Computed values

crystal  space group  system  functional  remark  result
NiTaW  Ima2  -  HISS  -  calculated E_gap 0.00 eV
CaSnN2  P4/nmm  -  r2SCAN  -  electron effective mass m* 0.21 m₀
AlIn3NP3  Cm  sheared by +3.6% between the [100] and [010] axes  optPBE-vdW  -  total energy per atom referenced to zero strain 2.527 meV/atom; tangential stress 1.019 GPa
CoCu  Amm2  -  EAM (force field)  without LO-TO splitting  ω_max(Γ) 297 cm^-1
GeO4Zr  C2/m  using the TiGeO4 cell parameters  DD-r2SCANH  -  calculated E_gap 6.53 eV
MnSi4  Im-3m  -  r2SCAN  -  net spin moment 0.36 Bohr magnetons per atom
CoLi4  I4/m  -  PBEsol  -  net spin moment 0.25 Bohr magnetons per atom
LaSnSbS6  P312  -  HSE06  -  calculated E_gap 1.76 eV
HfMgSc  I4mm  -  PBEsol  -  density of states within about 0.2 eV of the Fermi energy 0.776 states/eV per atom; average v_F 2.746 10⁵ m/s; G_VRH 40.17 GPa; Young's modulus E in the Hill approximation 99.70 GPa; c11 126.9 GPa; c12 25.89 GPa
Hf2NZn  P6_3/mmc  at 4.5 gigapascals  SCAN+rVV10  -  volume per atom 14.7 Å³ per atom
Al3P4Tl  P3m1  -  PBEsol  -  frequency of the lowest Γ-point optical mode (negative values denote imaginary frequencies) 45.05 cm^-1
Al3AsGaSb3  R3m  -  PBEsol  -  bulk modulus B 56 GPa